Computed values

Formula; Case; Theory; Remark; Result
clean (110) surface of InSb; neutral Te atom on Sb's site, 1.80 nm² surface cell; r²SCAN+rVV10; "this method missed its lab check; may include the trapping of the dopant's carrier"; "ΔE_seg(L6→L1, the top layer), negative for favourable segregation -0.68 eV; segregation energy from the 6th to the 2nd atomic layer, negative if favorable -0.28 eV; E_seg(6→3), negative = favourable -0.12 eV; E(layer 4) − E(layer 6) -0.08 eV"
clean (110) surface of InAs; neutral Sn atom on In's site, 1.57 nm² surface cell; HSE06-D3(BJ)//r²SCAN+rVV10; "r2SCAN+rVV10 missed its lab check; may include the trapping of the dopant's carrier"; "ΔE_seg(L6→L1, the top layer), negative for favourable segregation -0.72 eV; segregation energy from the 6th to the 2nd atomic layer, negative if favorable -0.16 eV; E_seg(6→3), negative = favourable -0.07 eV; E(layer 4) − E(layer 6) -0.01 eV"
clean (10-10) surface of GaN; neutral Sb atom on N's site, 1.32 nm² surface cell; r²SCAN+rVV10; this method missed its lab check; "ΔE_seg(L6→L1, the top layer), negative for favourable segregation -5.51 eV; E(layer 4) − E(layer 6) -0.22 eV"
clean (10-10) surface of AlN; neutral S atom on N's site, 1.23 nm² surface cell; rev-vdW-DF2//r²SCAN+rVV10; "r2SCAN+rVV10 missed its lab check; the reference's carrier lies at the surface, so it depends on that one's depth"; "ΔE_seg(L6→L1, the top layer), negative for favourable segregation -3.08 eV; segregation energy from the 6th to the 2nd atomic layer, negative if favorable -0.92 eV; E_seg(6→3), negative = favourable -0.75 eV; E(layer 4) − E(layer 6) -0.28 eV"